According to HSE06@PBE, Ca2Mg4AsBi3 [Cm] (+2.4% uniaxial strain along [001]) has a calculated E$_{g}$ (direct) of 0.890 eV.
At the DFT (PBEsol) level, HfWO5 [I4mm] (remark: doubtful: it includes the strain energy of another functional's geometry) shows a ΔH$_{f}$ of -2.6 eV per atom.
At the MACE-MPA-0 (machine-learned potential) level, cubic Li-Y-Cu compound LiYCu$_{4}$ [F$\bar{4}$3m] (remark: without LO-TO splitting) shows a highest-frequency Γ mode without LO–TO splitting of 261 cm⁻¹.
According to DFT (PBEsol), trigonal Ge$_{3}$C [P3m1] (constrained to the Si$_{3}$C lattice) has a calculated bandgap energy of 0.0 eV.
According to DFT (PBE), Ga7N4As3 [R3m] has a calculated bandgap energy of 0.0 eV.
At the DFT-LDA level, rhombohedral ZnIn$_{2}$P$_{2}$I$_{2}$ [R3m] shows a ΔH$_{f}$ of -0.3 eV per atom.
At the PET-OMat-S (machine-learned potential) level, tetragonal ordered Mg$_{1.5}$Cd$_{1.5}$P$_{2}$ [P$\bar{4}$2m] shows a volume per atom of 23 A^3/atom.
At the SevenNet-0 (machine-learned potential) level, orthorhombic Ca-In-Bi compound Ca$_{3}$In$_{2}$Bi$_{4}$ [Pnnm] shows a volume per atom of 33 A^3/atom.
At the DFT (PBEsol) level, WO3 [Pm-3m] (remark: without LO-TO splitting) shows a highest-frequency Γ mode without LO–TO splitting of 581 cm⁻¹.
According to PBE+D3, hexagonal copper indium aluminum oxide (Cu$_{2}$InAlO$_{4}$) [P$\bar{6}$m2] (P = 2 GPa) (remark: doubtful: the differences between the cells may be largely numerical noise or rounding) has a hole effective mass (harmonic mean over directions) of 1.721 m_0.
According to DFT-LDA, trigonal SnSSe [P3m1] has a ΔH$_{f}$ of -0.4 eV per atom.
At the DFT (PBE) level, tetragonal Fe-Pt-Ni compound FePt$_{2}$Ni [P4/mmm] (-2.4% uniaxial strain parallel to [001]) shows a total magnetic moment per atom of 1.1 μ_B/atom.